Computed values

Task: estimate the optB86b-vdW result for the (010) surface of In2PAs [Pmc21] (14.6 Å film).
Answer: electron affinity 4.46 eV

Q: What does r²SCAN+D3(BJ) give for silicon incorporated on the gallium sublattice (Si_Ga) (site 3 of 8) in ordered GaSe0.625S0.375 [P3m1] (4.17% Si substitution)?
A: The calculated highest occupied to lowest unoccupied eigenvalue gap is 0.000 eV.

Task: estimate the HSE06 result for Rb2PuCl6(10-10) [P-3m1] (film 18.8 angstroms in thickness).
Answer: net magnetization 0.44 Bohr magnetons per atom

Task: estimate the PBEsol+SOC result for K2AgVCl6(10-10) [P-3m1] (film 5.9 angstroms in thickness).
Answer: calculated energy band gap 0.00 eV

Q: What does r2SCAN give for FeAlSi [I4mm]?
A: The density of states within about 0.4 eV of the Fermi energy is 0.150 states/eV per atom, the near-EF spin polarization is 97.47 % and the largest atomic spin magnetic moment is 1.247 μB.

Q: What does PBEsol give for platinum incorporated on the rhodium sublattice (Pt_Rh) in KSrRhH6 [F-43m] (1 out of 8) (remark: doubtful: the moment doesn't fit the electron count, so bands are partly filled on this k-mesh)?
A: The total spin magnetic moment of the cell is 0.778 μB and the largest atomic spin magnetic moment is 0.050 μB.

Task: estimate the HSE06 result for Sr2TiRuO6 [Fm-3m].
Answer: largest atomic spin magnetic moment 1.512 μB

Q: What does r2SCAN give for Hf2ZrIrAu2Al3 [Amm2]?
A: The E_f is -0.83 eV per atom.